Computed values

Calculations on an O atom (bonded to 1 In, 1 Ga and 2 Zn; 3.18 Å from the defect) at an O vacancy holding one H (charge -1; as H on metal; the missing O was bonded to 1 In, 1 Ga and 2 Zn; nearest metals Zn at 1.7 Å, Ga at 2.0 Å, Zn at 2.3 Å, In at 2.5 Å and Zn at 3.2 Å) in amorphous InGaZnO4 with a low mass density of 4.75 g cm⁻³ with HSE06 on r²SCAN geometries (remark: such values missed their lab check; a learned potential made the glass; it may ionize in a larger cell; metals trap two of the electrons, and in HSE06 such forms are almost never as stable as charge +1; the sign means little, as η is near 1) yield a ¹⁷O quadrupole coupling constant (C_Q) of 2.58 MHz.